At the r²SCAN+rVV10 level, Zn2C in Pn-3m shows a theoretical smallest direct band-gap energy Eg,dir of 1.36 eV. At the HSE level, monoclinic RbTl2Fe3O6 in P21 shows a theoretical smallest direct band-gap energy Eg,dir of 3.41 eV. According to r²SCAN+rVV10, NbAsS5 in P-1 has a theoretical smallest direct band-gap energy Eg,dir of 0.67 eV. At the r²SCAN level, orthorhombic Ba2C3 in Cmce shows a theoretical smallest direct band-gap energy Eg,dir of 1.26 eV. According to HSE, tetragonal Ga2GeS in I-42d has a theoretical smallest direct band-gap energy Eg,dir of 1.65 eV and a theoretical SOC-corrected band gap of 1.62 eV. At the HSE level, rhombohedral NaInS2 in R-3m shows a theoretical smallest direct band-gap energy Eg,dir of 3.05 eV, a theoretical SOC-corrected band gap of 2.83 eV, a density of 4.00 g/cm^3 and a signed distance to the hull of all other phases (positive above) of -58 meV/atom. When it is measured, the band gap is 2.3 eV. According to HSE, orthorhombic W2MoN6 in Cmcm has a theoretical smallest direct band-gap energy Eg,dir of 1.72 eV. According to HSE, TlCaCd4O(OH)6F5 in Pm has a theoretical smallest direct band-gap energy Eg,dir of 3.44 eV and a theoretical SOC-corrected band gap of 3.34 eV. At the HSE level, wurtzite-derived Mg2SbN3 shows a theoretical smallest direct band-gap energy Eg,dir of 2.70 eV. At the r²SCANh level, LaSc(BH4)6 in P-31c shows a theoretical smallest direct band-gap energy Eg,dir of 5.15 eV, a density of 1.36 g/cm^3 and a signed distance to the hull of all other phases (positive above) of 6 meV/atom. At the r²SCAN level, BaAu2SiS4 in C2221 shows a theoretical smallest direct band-gap energy Eg,dir of 1.97 eV. At the r²SCAN+rVV10 level, monoclinic ScSb3Te6 in P21/c shows a theoretical smallest direct band-gap energy Eg,dir of 0.85 eV.